DFT results

Q: What does r2SCAN give for Ag2Cu2Al [P3m1, #156]?
A: The DOS within ~0.4 eV of E_F is 0.279 states/eV per atom.

Q: What does PBEsol give for neutral H at an interstitial site (H_i) in BaPt2As2 [I4/mmm, #139] (25-atom simulation cell)?
A: The DOS within ~0.4 eV of E_F is 0.445 states/eV per atom.

Task: estimate the PBEsol result for Ca3Cu7Ga2 [C2/m, #12].
Answer: DOS within ~0.4 eV of E_F 0.468 states/eV per atom

Task: estimate the HSE12s result for Hf3Ti2NbCoSb2 [Amm2].
Answer: DOS within ~0.4 eV of E_F 0.498 states/eV per atom and ΔH_mix relative to Hf3Ti3CoSb2 (P-62m) and Hf3Nb3CoSb2 (P-62m) -4.016 meV/atom

Task: estimate the rVV10 result for Cu incorporated on the Si sublattice (Cu_Si) (6-fold site) in Zr2Ni12Si7 [P-3, #147] (1 of 14 replaced) (remark: doubtful: the average over energy may be far from the value at the Fermi level itself, and can even change the other way).
Answer: DOS within ~0.4 eV of E_F 0.569 states/eV per atom

Task: estimate the r2SCAN result for Re substituting for Mo (8-fold site) in Mo5Ge3C [P63/mcm] (1 in 20).
Answer: DOS within ~0.4 eV of E_F 0.681 states/eV per atom

Q: What does vdW-DF3-opt2 give for PtTe [R-3m, #166]?
A: The DOS within ~0.4 eV of E_F is 0.466 states/eV per atom.

Q: What does AM05 give for Cu2PbTe3 [Cm, #8]?
A: The DOS within ~0.4 eV of E_F is 0.529 states/eV per atom.

Q: What does PBEsol give for Pt4Co3NiGa4 [P-1, #2]?
A: The DOS within ~0.4 eV of E_F is 0.815 states/eV per atom, the spin polarization near E_F is -49.45 %, the largest normal-mode wavenumber at the simulation cell's Brillouin-zone center is 243.9 1/cm, the maximum local spin moment is 1.289 μB and the ΔH_mix relative to PtNiGa (C2/m) and PtCoGa (C2/m) is 1.253 meV/atom.

Q: What does LDA give for Pb incorporated on the In sublattice (Pb_In) in InBiO2 [R-3m, #166] (1 of 7 replaced)?
A: The DOS within ~0.4 eV of E_F is 0.144 states/eV per atom.

Task: estimate the SOGGA result for Ti6CoS2 [P31m, #157].
Answer: DOS within ~0.4 eV of E_F 0.782 states/eV per atom

Q: What does PBEsol give for Rh substituting for Ir in IrSn2 [Fm-3m] (1 in 8)?
A: The DOS within ~0.4 eV of E_F is 0.439 states/eV per atom.